amorphous Ga-Zn oxide (Ga:Zn = 2:1), Zn atom (bonded to 4 O; 3.52 Å from the defect) at an O vacancy (charge +2; the missing O was bonded to 2 Ga and 1 Zn; nearest metals Zn at 2.2 Å, Ga at 2.7 Å, Ga at 3.3 Å, Ga at 3.5 Å and Zn at 3.5 Å)
functional: LAK on r2SCAN geometries
remark: such values missed their lab check; a learned potential made the glass
quadrupole coupling C_Q of ⁶⁷Zn: -10.7 MHz